Calculated properties

According to DFT-PBEsol, a substitutional Te impurity at the Br site (Te_Br) (4-fold site) in Cs2Li3Br5 in C2/m, no. 12 (substitution level 1/15) has a theoretical widest gap near the Fermi level of 2.552 eV and a theoretical gap between filled and empty levels of 0.602 eV.